Simulation summary

[DFT-r2SCAN] Mo(110)-(2×1)-O, 0.5 ML O in threefold hollow sites, one impact of a neutral 35 eV Ar atom, incident along the normal, aimed at a point 0.1 Å from the highest atom, which is O, on a line that passes 0.10 Å from O 1.1 Å above the top and 1.65 Å from Mo at the top, slab at 0 K (remark: not checked against measurements; one trajectory, not a mean): lasting change in total energy on going from the undisturbed target and free incident particle to the relaxed target plus any departed particles at rest = 3.15 eV
[optB88-vdW//rev-vdW-DF2] layer of adsorbed AlCl on the Al/Cu-terminated (001) facet of η2-CuAl (lattice axes ordered b < c < a), 1.23 nm² cell (remark: not checked against measurements): ΔE_ads per adsorbate (mean, 6.5 nm^-2, negative = exothermic) = -1.98 eV, ΔE_ads per adsorbate (mean, 8.1 nm^-2, negative = exothermic) = -1.92 eV
[DFT-HSE06] HfZrO4 (Pc), F–La defect pair (F_O–La_Hf), polar orthorhombic phase, Hf and Zr in alternate (001) planes, charge +1, spin 1/2, on the O site with 1 Hf and 2 Zr at a mean 2.11 Å, about C1 symmetry, nucleus: O with 2 Hf at 2.03 to 2.15 Å and 1 Zr at 2.16 Å, 4.55 Å from the atom with the most spin (remark: a lower, rearranged state exists): ¹⁷O A_iso = -3.29 MHz, electron–nuclear dipolar coupling constant T for ¹⁷O (A∥ = A_iso + 2T) = -3.65 MHz, ¹⁷O quadrupolar coupling constant CQ = 1.42 MHz, nuclear quadrupole coupling asymmetry η = 0.66, site spin magnetisation (Voronoi-cell integration) = 0.020 electrons, local s-channel spin population (PAW-sphere projection) = 0.001 electrons
[harmonic transition-state theory on RPBE//rev-vdW-DF2] H2O(ads) → OH(ads) + H(ads) on Rh(111) with 1.3 nm⁻² of preadsorbed hexafluoroacetylacetonate, 1.57 nm² cell, hfac: hexafluoroacetylacetonate (remark: any barrier to entering the layer is left out): decadic logarithm of the reactive sticking coefficient at 300 °C in the absence of blocking by the layer = -10.0
[DFT-r2SCAN] amorphous InZnO_x (In/Zn = 1/3), O atom (bonded to 2 In and 2 Zn; 3.87 Å from the defect) at interstitial H (charge +1; as a hydroxyl; nearest metals Zn at 2.2 Å, Zn at 2.5 Å, In at 2.7 Å, In at 2.8 Å and Zn at 2.8 Å) (remark: such values missed their lab check; a learned potential made the glass): ¹⁷O QCC (C_Q) = 3.54 MHz, asymmetry parameter of the nuclear quadrupole interaction = 0.59
[DD-r2SCAN] diamond cubic Si, Zn–C defect pair (Zn_Si–C_i), net spin 0 μB at charge 0 and 1 μB at charge -1, in a metastable form at charge 0 (remark: the same atoms are lower as another defect; such values missed their lab check): photon energy of vertical emission on electron capture at charge 0, if radiative = 0.57 eV, vertical optical transition energy for electron ionization at q = -1 = 0.70 eV, Eem^vert (h⁺ capture, initial q = -1) = 0.45 eV, vertical optical ionization energy, hole to the valence band, initial charge state 0 = 0.57 eV
[ωB97M-V/SMD//B3LYP-D4 with 12 explicit outer waters and a learned potential's vibrations] the aqueous conversion of [Hf(C6H6NO6)(OH)(H2O)3] (dodecahedral, singlet, ligand bound by 1 amine N and 3 carboxyl O) to [Hf(C6H6NO6)(OH)(H2O)2] (capped trigonal prismatic, singlet, ligand bound by 1 amine N and 3 carboxyl O), balanced by liquid water; ligand, in any protonation state: nitrilotriacetate (remark: not checked against measurements; unsure by about 10 kJ/mol): Gibbs energy change under standard-state conditions at 25 °C = 12.0 kJ mol⁻¹
[PBEsol on HSE06 geometries] hexagonal BN, Be–vacancy defect pair (Be_B–V_N), at the measured lattice, charge +1, spin 1/2, about Cs symmetry, nucleus: B with 3 N at 1.43 to 1.48 Å, 2.39 Å from the atom with the most spin, mean of 2 alike (remark: this charge is never the stable one): isotropic component of the boron-11 hyperfine interaction = 10.6 MHz, A_dip(¹¹B) (A∥ = A_iso + 2A_dip) = 1.75 MHz, nuclear quadrupole coupling constant of ¹¹B = 3.30 MHz, site spin magnetisation (Voronoi-cell integration) = 0.012 electrons